r2SCAN+rVV10 predicts that the ligand transfer Cl* + HI → I* + HCl, which hands I to a top La atom (originally bonded to 8 Cl) on (10-10) surface of LaCl$_{3}$ (1.96 nm² cell) (remark: this method missed its lab check on barriers; a lower path may exist; the saddle covers only part of the step; the saddle may be that of another motion) has an activation energy E$_{a}$, referenced to the adsorbed state of 0.74 eV, an apparent activation barrier relative to the separated reactants of 0.30 eV, an E$_{TS}$ − E$_{products}$(ads) of 0.50 eV and a maximum energy climb along the path through desorption, from any state to a later one of 0.74 eV.
r2SCAN molecular dynamics predicts that a primary knock-on carbon atom in SiC (carborundum) (space group P6$_{3}$mc) (4H polytype, on one of the polytype's inequivalent sites, bonded to 4 Si, 192-atom cell at 0 K, kicked along [0.45 0.55 -1 0.12], 26° from pointing at a bonded neighbour, on a line that passes 0.8 Å from the C atom 3.0 Å ahead) (remark: not checked against measurements; from the kinematics of one head-on collision with a free atom) has a threshold H ion energy for any lasting displacement damage of 172 eV, a threshold He ion energy for any lasting displacement damage of 65.5 eV, a threshold B ion energy for any lasting displacement damage of 49.2 eV, a threshold F ion energy for any lasting displacement damage of 51.7 eV, a threshold Ar ion energy for any lasting displacement damage of 69.1 eV and a threshold As ion energy for any lasting displacement damage of 103 eV.
HSE06 gives interstitial germanium diffusion in GaP (gallium monophosphide) (path: the lowest for long-range travel, charge +2) (remark: not checked against measurements) an E$_{m}$ of 1.32 eV.
r2SCAN+rVV10 on rescaled rev-vdW-DF2 geometries gives H diffusion into the Si-terminated hexagonal MoSi$_{2}$(10-11) surface (the most weakly bound atom of an adsorbed layer of 9.8 H atoms/nm² (7 per cell), with the others left on the surface, from its most stable site up to 2.15 Å deep to that 2.15 to 4.3 Å deep) (remark: not checked against measurements) a ZPE-uncorrected overall barrier of 0.56 eV.
r2SCAN molecular dynamics gives the recoil ejection of F from the surface of reconstructed clean m-HfO$_{2}$(001) surface, subsequently with O exchanged for 2 F (8.5 per nm²) (kick along the outward normal to the F atom, which has 3 F-Hf bonds to the surface and lies 2.54 Å below the highest atom, 1.06 nm² cell at 0 K, one trajectory after a recoil of 16.88 eV) a surface-normal KE of F (t = 45.11 fs) of 1.81 eV, a surface-normal KE of F (t = 58.26 fs) of 1.36 eV, a surface-normal KE of F (t = 72.76 fs) of 1.14 eV and a surface-normal KE of F (t = 88.09 fs) of 1.06 eV.
r2SCAN-D4//ωB97X-D3(BJ) gives electron-impact ion-pair formation from gas-phase PH$_{2}$(NiPr$_{2}$) yielding PH$_{2}$⁻ and rearranged NiPr$_{2}$⁺ (remark: not checked against measurements) a 0 K thermochemical threshold energy of 6.01 eV.
harmonic transition-state theory on RPBE//rev-vdW-DF2 predicts that the reaction CoCp(CO)2* → Co(CO)2* + (Cp)* on Co(0001) (remark: the path may rise further; only an estimate, as no saddle converged) has a log10 k$_{f}$(200 °C) in s⁻¹ of -4.3, a log10 k$_{f}$(300 °C) in s⁻¹ of -1.2, a log10 k$_{f}$(400 °C) in s⁻¹ of 0.9, a 300 °C reverse rate constant per site at unit coverages, log10(k/s⁻¹) of -1.0 and a log10 of the reactive sticking coefficient at 300 °C of -16.2.
PBE0-D3(BJ)//ωB97X-D3(BJ) gives gaseous Ni(OH)(iPr-amd) (name: (N,N'-diisopropylacetamidinato)(hydroxo)nickel) (remark: not checked against measurements; the double hybrid and the other functionals disagree) a vertical EA of 0.47 eV.
harmonic transition-state theory on r2SCAN+rVV10//rev-vdW-DF2 predicts that the reaction NiCp(NO)* → Ni(cyclo[CCHCHCHCH])(NO)* + H* on Ni/Si-terminated NiSi(111) precovered with 4.3 I per nm² (1.16 nm² cell) (remark: the same calculation in rev-vdW-DF2 missed its lab check on clean surfaces' barriers; the layer rearranges into a higher form than its reference, and a lower one may exist; the barrier may be too high, as the path starts above the reactants' lowest state; may be too fast, as any rise to the separated fragments isn't counted) has a log10 k$_{f}$(200 °C) in s⁻¹ of -8.6, a log10 k$_{f}$(300 °C) in s⁻¹ of -4.9 and a log10 k$_{f}$(400 °C) in s⁻¹ of -2.3.
harmonic transition-state theory on RPBE//rev-vdW-DF2 predicts that the reaction Mo(CH2CHCH2)4* → Mo(CH2CHCH2)3* + CH2CHCH2* on Mo(110) precovered with 11.4 O per nm² (1.75 nm² cell) (remark: the layer has a lower arrangement that the search missed; may be too fast, as any rise to the separated fragments isn't counted) has a log10 of the reactive sticking probability at 300 °C, assuming no blocking by the layer of -35.1.
HSE06 gives yttrium adatom on free-standing single-layer 1T-PtSe$_{2}$ (remark: the same atoms are lower as another defect; such sites, shapes and spins missed their lab check) a shortest Y–Se bond length, charge state -1 of 2.59 Å and an Y Bader charge, charge state -1 of 1.84 e.
PBE0-D3(BJ)/SMD//B3LYP-D4 predicts that the two-HF pathway for Si–N cleavage of the silicon nitride model cluster Si(NHSiH$_{3}$)(NH$_{2}$)$_{2}$-NHSiH$_{3}$ in water (3 further explicit waters, etchant at 1 mol/L, its parts already together, associative path) (remark: this method missed its lab check; the change with temperature is unreliable; probably overstates the barrier, as another protonated group would leave first; ωB97M-V's Si-N barriers are far below those from measured etch rates) has a log₁₀(k$_{TST}$/s⁻¹) per bond (80 °C, [preassociated etchant] = 1 M) of 5.8.
r2SCAN on HSE06 geometries predicts that F on O's site next to F on O's site in ZrSiO4 (space group I41/amd) (charge +1, spin 1/2, about C2 symmetry, nucleus: O with 1 Si at 1.63 Å and 2 Zr at 2.16 to 2.24 Å, 2.24 Å from the atom with the most spin, mean of 2 alike) (remark: this charge is never the stable one) has a ¹⁷O NQCC of -2.83 MHz and a N↑ − N↓ in the atom's Voronoi cell of 0.006 electrons.
HSE06 on r2SCAN geometries gives an O atom (bonded to 3 In and 1 Zn at 1.93 to 2.31 Å) in amorphous In-Zn oxide (In:Zn = 1:1) (defect-free, quenched sample 5) (remark: such values missed their lab check; a learned potential made the glass) a ¹⁷O QCC (C_Q) of 2.25 MHz.
r2SCAN on HSE06 geometries predicts that a defect pair of gallium-site silicon and gallium-site titanium in β-gallium sesquioxide (charge +1, spin 1/2, on the Ga site with 4 O at a mean 1.84 Å and the Ga site with 6 O at a mean 2.00 Å, about Cs symmetry, nucleus: O with 1 Si at 1.65 Å and 1 Ti at 2.08 Å, 2.08 Å from the atom with the most spin) has a ¹⁷O NQCC of -3.48 MHz and a N↑ − N↓ in the atom's Voronoi cell of -0.002 electrons.
r²SCAN gives an O atom (neighbours Ga at 1.83 Å (which has 4 O), In at 2.15 Å (4 O), In at 2.15 Å (5 O); 2.47 Å from the defect) at interstitial H (charge -1; as H on metal; nearest metals In at 1.9 Å, In at 2.0 Å, In at 2.7 Å, In at 2.9 Å and In at 3.5 Å) in a-InGaZnO (In:Ga:Zn = 4:1:1) (remark: such values missed their lab check; a learned potential made the glass; usually not the lowest form at this charge) a ¹⁷O QCC (C_Q) of 3.89 MHz and an electric-field-gradient (EFG) asymmetry η of 0.46.